orthorhombic Zr₃AlN (010) on a cubic ZrN (100) substrate / r2SCAN+rVV10 / work of separation: 2.52 J/m² / shortest distance across: 2.30 Å / contact potential: 1.69 eV
Cs₃Rb(SeO₃)₂ (P3̄m1, No. 164) / r2SCAN+rVV10 / formation energy: -1.65 eV/atom
tetragonal HfSiS (001)/cubic ScPtSb (110) interface / r2SCAN+rVV10 with HSE06 band edges (remark: this method failed a lab check: a barrier's change between two metals on one substrate) / electron barrier: 0.951 eV / hole barrier: -0.174 eV
trigonal MgBe₂N₂ (0001) on an InSe (0001) [P6₃/mmc] substrate / r2SCAN+rVV10 / work of separation: 0.307 J/m² / shortest distance across: 2.87 Å / interface dipole: -0.00906 eV